First-principles data

compound; functional; remark; enthalpy change of the reaction at 298 K [kJ/mol]
gas-phase reaction In(OiPr) → InH + Me2CO; r²SCAN-D4//PBE0-D3(BJ); not checked against measurements; 154.4